First-principles data

crystal	space group	method	remark	result
trigonal SnSi₂CGe₂	No. 156	r2SCAN+rVV10	-	heat of formation 0.4 eV atom⁻¹
monoclinic Hf₅P₅O₂	No. 12	SevenNet-0 (machine-learned potential)	doubtful: it relaxed to a cell whose proportions differ from the given one's by over 8%; without LO-TO splitting	highest-frequency Γ mode without LO–TO splitting 414 cm-1
rhombohedral Zr₂Ta₃C₅	No. 166	MACE-MPA-0 (machine-learned potential)	-	bulk modulus B0 328 GPa
hexagonal Co₄AlGe	No. 187	SevenNet-l3i5 (machine-learned potential)	-	bulk modulus B0 195 GPa